Formula	Symmetry	Theory	Result
Au$_2$Pd$_2$Mo	P$\bar{3}$m1	EAM (force field)	C44 28.01 GPa; ν$_H$ 0.403; longitudinal sound speed in the polycrystalline material 3.679 km s⁻¹; polycrystalline shear wave velocity 1.481 km s⁻¹; elastic Debye temperature θ$_D$ 197.2 K
ThCs$_2$Cl$_4$I$_2$	C2/m	DFT (PBEsol)	elastic Debye temperature θ$_D$ 93.68 K